monoclinic SbAsSe<sub>3</sub> in P2<sub>1</sub>/m, #11, 121Sb Mössbauer parameters | r²SCAN+rVV10 | Sb isomer shift δ (vs. InSb): -5.48 mm/s | quadrupole coupling eQV_zz at the Sb site: 8.36 mm/s | electric field gradient V<sub>zz</sub> at Sb: -19.1 ×10²¹ V/m² | η<sub>Q</sub>(Sb): 0.05
monoclinic Sc<sub>3</sub>SbPO in P2<sub>1</sub>/m, #11, 121Sb Mössbauer parameters | r2SCAN meta-GGA | Sb isomer shift δ (vs. InSb): 1.38 mm/s | quadrupole coupling eQV_zz at the Sb site: -3.63 mm/s | electric field gradient V<sub>zz</sub> at Sb: 8.27 ×10²¹ V/m² | η<sub>Q</sub>(Sb): 0.42
RbSbCl6 in C2/c, 121Sb Mössbauer spectrum | r²SCAN+rVV10 | Sb isomer shift δ (vs. InSb): 4.68 mm/s | quadrupole coupling eQV_zz at the Sb site: -0.57 mm/s | electric field gradient V<sub>zz</sub> at Sb: 1.30 ×10²¹ V/m² | η<sub>Q</sub>(Sb): 0.75
Th3P4-type Th<sub>3</sub>Sb<sub>4</sub>, 121Sb Mössbauer parameters | r²SCAN+rVV10 | Sb isomer shift δ (vs. InSb): 0.90 mm/s | quadrupole coupling eQV_zz at the Sb site: 1.34 mm/s | electric field gradient V<sub>zz</sub> at Sb: -3.06 ×10²¹ V/m² | η<sub>Q</sub>(Sb): 0.00
monoclinic SbNSe in P2<sub>1</sub>/c, #14, 121Sb Mössbauer parameters | r²SCAN+rVV10 | Sb isomer shift δ (vs. InSb): -3.74 mm/s | quadrupole coupling eQV_zz at the Sb site: 11.94 mm/s | electric field gradient V<sub>zz</sub> at Sb: -27.2 ×10²¹ V/m² | η<sub>Q</sub>(Sb): 0.63
cubic In<sub>7</sub>Sb in Fm-3m, #225, 121Sb Mössbauer parameters | r2SCAN meta-GGA | Sb isomer shift δ (vs. InSb): -2.99 mm/s | quadrupole coupling eQV_zz at the Sb site: 0.00 mm/s
monoclinic Ca<sub>2</sub>SbO<sub>2</sub>Se<sub>2</sub> in C2/m, #12, 121Sb Mössbauer parameters | r2SCAN meta-GGA | Sb isomer shift δ (vs. InSb): -2.89 mm/s | quadrupole coupling eQV_zz at the Sb site: 2.88 mm/s | electric field gradient V<sub>zz</sub> at Sb: -6.56 ×10²¹ V/m² | η<sub>Q</sub>(Sb): 0.75
monoclinic Rb<sub>5</sub>SbO<sub>5</sub> in C2/c, #15, 121Sb Mössbauer parameters | r2SCAN meta-GGA | Sb isomer shift δ (vs. InSb): 6.58 mm/s | quadrupole coupling eQV_zz at the Sb site: 1.47 mm/s | electric field gradient V<sub>zz</sub> at Sb: -3.36 ×10²¹ V/m² | η<sub>Q</sub>(Sb): 0.65
trigonal KLi<sub>2</sub>CeSb<sub>2</sub> in P-3m1, #164, 121Sb Mössbauer parameters | r²SCAN+rVV10 | Sb isomer shift δ (vs. InSb): 1.50 mm/s | quadrupole coupling eQV_zz at the Sb site: -1.53 mm/s | electric field gradient V<sub>zz</sub> at Sb: 3.49 ×10²¹ V/m² | η<sub>Q</sub>(Sb): 0.01
rhombohedral Na<sub>4</sub>NpSb<sub>3</sub>Te<sub>8</sub> in R-3m, #166, 121Sb Mössbauer parameters | r²SCAN+rVV10 | Sb isomer shift δ (vs. InSb): -7.22 mm/s | quadrupole coupling eQV_zz at the Sb site: -1.02 mm/s | electric field gradient V<sub>zz</sub> at Sb: 2.34 ×10²¹ V/m²
SrCaZnSbP in Cmc21, 121Sb Mössbauer spectrum | r²SCAN+rVV10 | Sb isomer shift δ (vs. InSb): 1.23 mm/s | quadrupole coupling eQV_zz at the Sb site: 4.03 mm/s | electric field gradient V<sub>zz</sub> at Sb: -9.19 ×10²¹ V/m² | η<sub>Q</sub>(Sb): 0.14
hexagonal LaPtSb in P6<sub>3</sub>/mmc, #194, 121Sb Mössbauer parameters | r²SCAN+rVV10 | Sb isomer shift δ (vs. InSb): 2.13 mm/s | quadrupole coupling eQV_zz at the Sb site: 6.36 mm/s | electric field gradient V<sub>zz</sub> at Sb: -14.5 ×10²¹ V/m² | η<sub>Q</sub>(Sb): 0.00
LiTl3Sb2Se6 in C2/m, 121Sb Mössbauer spectrum | r²SCAN+rVV10 | Sb isomer shift δ (vs. InSb): -5.54 mm/s | quadrupole coupling eQV_zz at the Sb site: 0.16 mm/s | electric field gradient V<sub>zz</sub> at Sb: 0.37 ×10²¹ V/m² | η<sub>Q</sub>(Sb): 1
RhSbSe3 in Pnma, 121Sb Mössbauer spectrum | r2SCAN meta-GGA | Sb isomer shift δ (vs. InSb): -5.14 mm/s | quadrupole coupling eQV_zz at the Sb site: 9.85 mm/s | electric field gradient V<sub>zz</sub> at Sb: -22.5 ×10²¹ V/m² | η<sub>Q</sub>(Sb): 0.15
BaRhIrSb2 in I-4m2, 121Sb Mössbauer spectrum | r²SCAN+rVV10 | Sb isomer shift δ (vs. InSb): 1.11 mm/s | quadrupole coupling eQV_zz at the Sb site: 2.28 mm/s | electric field gradient V<sub>zz</sub> at Sb: -5.19 ×10²¹ V/m² | η<sub>Q</sub>(Sb): 0.04
tetragonal BaAu<sub>4</sub>SnSb<sub>2</sub> in P4/mmm, #123, 121Sb Mössbauer parameters | r²SCAN+rVV10 | Sb isomer shift δ (vs. InSb): -0.36 mm/s | quadrupole coupling eQV_zz at the Sb site: -8.01 mm/s | electric field gradient V<sub>zz</sub> at Sb: 18.3 ×10²¹ V/m² | η<sub>Q</sub>(Sb): 0.00